First-principles data

r²SCAN run on La₂Cu₃Si [Pmm2] finished: lowest optical-branch frequency at the BZ center (negative for an imaginary mode) = 70.29 cm^-1
PET-OMAD-S (machine-learned potential) run on SrZrPd₂ [P4/mmm], under biaxial strain of -1.5% in the (001) plane, other dimensions fixed finished: lowest optical-branch frequency at the BZ center (negative for an imaginary mode) = 72.38 cm^-1
r²SCAN run on Sc₃Mn₂Pd [P4/mmm] finished: lowest optical-branch frequency at the BZ center (negative for an imaginary mode) = 92.00 cm^-1
GGA-PBEsol run on In2Al2P3Sb [Amm2] finished: lowest optical-branch frequency at the BZ center (negative for an imaginary mode) = 49.44 cm^-1, κl,avg (300 K) = 16.54 W/(m·K), κl,avg (300 K, no isotope scattering) = 16.64 W/(m·K)
GGA-PBEsol run on WMoSn [I4/mmm], -1% biaxial strain in the (001) plane finished: lowest optical-branch frequency at the BZ center (negative for an imaginary mode) = 64.00 cm^-1
GFN1-xTB (tight binding) run on ZrS3 [P21/m], -2% uniaxial strain along [100] (remark: doubtful: it relaxed to a cell whose proportions differ from the given one's by over 8%) finished: lowest optical-branch frequency at the BZ center (negative for an imaginary mode) = 77.18 cm^-1
GGA-PBEsol run on ordered Sc₀.₅Al₀.₅N [Pmc2₁] finished: lowest optical-branch frequency at the BZ center (negative for an imaginary mode) = 123.0 cm^-1, κl,avg (300 K) = 36.07 W/(m·K), κl,avg (300 K, no isotope scattering) = 36.07 W/(m·K)
GGA-PBEsol run on NaBrF₂ [P6₃/mmc], at 4 GPa finished: lowest optical-branch frequency at the BZ center (negative for an imaginary mode) = -58.68 cm^-1
PET-OMAD-S (machine-learned potential) run on Cu₂HgPbSe₂Te₂ [Fmm2] finished: lowest optical-branch frequency at the BZ center (negative for an imaginary mode) = 33.74 cm^-1
GGA-PBEsol run on LaIr₂B₂N [I4/mmm], +1.6% [001] uniaxial strain finished: lowest optical-branch frequency at the BZ center (negative for an imaginary mode) = 104.3 cm^-1
GGA-PBEsol run on Cs₃KRb₂Au₃F₃ [Cm] finished: lowest optical-branch frequency at the BZ center (negative for an imaginary mode) = 23.44 cm^-1
MACE-MPA-0 (machine-learned potential) run on Y₂CuZnSb₂O₂ [P4̄m2] finished: lowest optical-branch frequency at the BZ center (negative for an imaginary mode) = 48.89 cm^-1